Within r2SCAN, V3AuC [Pm-3m] is found to have an ε1 at 633 nm of 1.5 and a dielectric loss factor ε″ at 633 nm wavelength of 28.
ScHfPd4Ga2 intermetallic [#187] was studied in r2SCAN, where its ε1 at 633 nm equals 0.78 and its dielectric loss factor ε″ at 633 nm wavelength equals 7.7.
Within r2SCAN, Mn3Fe [Pmmm] is found to have an ε1 at 633 nm of 1.7 and a dielectric loss factor ε″ at 633 nm wavelength of 23.
Within r2SCAN, ScNi2In intermetallic [#194] is found to have an ε1 at 633 nm of -3.6 and a dielectric loss factor ε″ at 633 nm wavelength of 11.
Within r2SCAN, NbRu2Zn intermetallic [#123] is found to have an ε1 at 633 nm of 26 and a dielectric loss factor ε″ at 633 nm wavelength of 28.
Y5Ir2Ag2 intermetallic [#64] was studied in r2SCAN, where its ε1 at 633 nm equals -5.3 and its dielectric loss factor ε″ at 633 nm wavelength equals 19.
Within r2SCAN, Sc8P3Te4S [#166] is found to have an ε1 at 633 nm of 4.2 and a dielectric loss factor ε″ at 633 nm wavelength of 11.
titanium iridium nitride (Ti3IrN) [#221] was studied in r2SCAN, where its ε1 at 633 nm equals 5.0 and its dielectric loss factor ε″ at 633 nm wavelength equals 20.